Calculations on a (110) slab of zinc-blende SiGe (No. 216) (11.9 Å film, hydrogen-capped) with PBE yield a calculated direct gap Eg,dir of 1.023 eV.
With LDA, we obtain for a (010) slab of monoclinic LiNaSb2Se4 (No. 8) (11.5 Å film) (remark: doubtful: it includes the strain energy of another functional's geometry) a specific surface energy of 0.31 J/m².
With PBEsol, we obtain for the neutral Se vacancy (VSe) (site 3 of 3) in trigonal Mg6S2Se3Te (No. 156) (48-atom cell, from the pure elements) an energy of formation of 3.96 eV.
Calculations on orthorhombic Ti3TaSi3Ge (No. 25) with r2SCAN yield a cell parameter a of 3.587 Å, a unit-cell parameter b of 4.494 Å and a unit-cell parameter c of 7.518 Å.
With MACE-MPA-0 (machine-learned potential), we obtain for the (11-20) surface of CoAg (R-3m) (6.8 Å film) a specific surface energy of 0.98 J/m².
With PBEsol, we obtain for rhombohedral Al2GaScLu4O12 (No. 146) a ΔHf of -3.15 eV/atom.
Calculations on a (110) slab of orthorhombic CuSi2N3 (No. 36) (4.7 Å film) with PBEsol yield an electron affinity of 2.82 eV.
With PBE+D3(BJ), we obtain for Ga-site Sn (SnGa) (site 1 of 4) in trigonal Ga4TeSe2S (No. 156) (6.25% Sn) a calculated maximum gap around the Fermi energy of 0.246 eV and a calculated energy gap between occupied and unoccupied states of 0.000 eV.